First-principles data

With DFT (PBEsol), we obtain for VW2MoSi8 (Cmmm) an average volume per atom of 13.1 Å³/atom.
With HSE06+D3(BJ), we obtain for Y2S2BrI (Pmm2) a calculated lowest direct band-gap energy E_dir of 3.529 eV, a G_H of 17.64 GPa, a Hill-averaged Young's modulus of 43.51 GPa and a Poisson's ratio (Voigt–Reuss–Hill average) of 0.233.
Calculations on SrHOBr (P63mc) with r2SCAN+D3(BJ) yield a formation enthalpy of -2.31 eV atom⁻¹.
With rVV10, we obtain for GaSF (R3m) an average volume per atom of 19.4 Å³/atom.
With r2SCAN+SOC, we obtain for TaSiP (P4/nmm) a formation enthalpy of -0.65 eV atom⁻¹.
With DFT (PBEsol), we obtain for Cd4SnSiO8 (I-4) (remark: without LO-TO splitting) a top zone-centre optical mode of 855 cm-1.
Calculations on MgGeSb2 (I-42d) with DFT (LDA) yield a formation enthalpy of -0.03 eV atom⁻¹.
Calculations on ScInBiO2 (I4mm) (+2.4% biaxial strain in the (001) plane, other dimensions held) with revTPSS yield an average DOS within approximately ±0.2 eV of the Fermi level of 0.224 states/eV per atom.
Calculations on Zr2N (I41/amd) with rev-vdW-DF2 yield a formation enthalpy of -1.43 eV atom⁻¹.
With BEEF-vdW, we obtain for Lu2BiSbO8 (C2) an electron effective mass of 0.33 mₑ.
With EAM (force field), we obtain for Mo3W3Pt2 (R32) (remark: without LO-TO splitting) a top zone-centre optical mode of 320 cm-1.
With hybrid DFT (HSE06), we obtain for Mg2Pb2SnS5 (R3m) (at 3 GPa) an average volume per atom of 21.6 Å³/atom.
Calculations on YInP2O8 (I-4m2) with TASK yield a hole eff. mass (directional harmonic avg.) of 2.869 mₑ.
With DFT (r2SCAN), we obtain for CoCuNi2 (P2/m) a magnetic moment per atom of 0.78 μB per atom.
With hybrid DFT (HSE06), we obtain for In2GaAlP4 (Cm) (-3.6% biaxial strain in the (100) plane, other dimensions held) a calculated lowest direct band-gap energy E_dir of 2.056 eV.
With AM05, we obtain for PtCu4 (I4/m) an average volume per atom of 12.1 Å³/atom.
With DFT (PBEsol), we obtain for GaAl3P2As2 (Pmm2) (remark: without LO-TO splitting) a top zone-centre optical mode of 437 cm-1.
Calculations on PtNi2Cu3 (P-6m2) with DFT (PBEsol) yield an elastic stiffness constant C33 of 341.3 GPa, an elastic stiffness constant C44 of 52.07 GPa, a Poisson's ratio (Voigt–Reuss–Hill average) of 0.330, a v_L (polycrystal) of 5.161 km s⁻¹, a v_t (polycrystal) of 2.598 km s⁻¹ and a θ_D from the mean sound velocity of 380.1 K.
Calculations on Hf2Mo (P4/mmm) with SCAN yield an average volume per atom of 19.0 Å³/atom.
With MACE-MPA-0 (machine-learned potential), we obtain for W2Ni6MgZn3 (I4mm) a bulk modulus B of 152 GPa.
Calculations on Al3InS6 (Cm) with hybrid DFT (HSE06) yield a mean separation ⟨d⟩ between indium and its 4 closest neighbors of 2.483 Å and a mean separation ⟨d⟩ between aluminum and its 4 closest neighbors of 2.274 Å.
With DFT (PBEsol), we obtain for Al3AsSb2 (Imm2) an average volume per atom of 27.0 Å³/atom.
With DFT (r2SCAN), we obtain for Ca6ZrSe8 (Fm-3m) a lattice parameter a of 11.78 Å, a theoretical density of 3.916 g/cm³, an average distance from each atom to its closest neighbor of 2.847 Å, a shortest Zr–neighbor distance in the first coordination shell of 2.735 Å and a maximum first-shell bond length around zirconium of 2.735 Å.
With r2SCAN+D3(BJ), we obtain for In2S (P-3m1) an average volume per atom of 24.9 Å³/atom.